DFT results

DD-PBE0 on HSE06 geometries predicts that a silver interstitial defect in α-Al2O3 (charge +2, spin 1/2, about Ci symmetry, nucleus: Al with 6 O at 1.79 to 2.10 Å, 2.3 Å from the atom with the most spin, mean of 2 alike) (remark: the isotropic part lacks core polarization) has an isotropic ²⁷Al HFCC of -12.8 MHz and a ²⁷Al dipolar hyperfine coupling b (A∥ = a_iso + 2b) of -0.34 MHz.